ordered La<sub>2</sub>GaAl<sub>2</sub>Sn<sub>0.5</sub>Ge<sub>0.5</sub> (space group Imm2) | HISS (remark: doubtful: the cell and its end members may not have kept one structure) | formation energy referenced to the P-6m2 phases of La<sub>2</sub>GaAl<sub>2</sub>Ge and La<sub>2</sub>GaAl<sub>2</sub>Sn: -0.611 meV per atom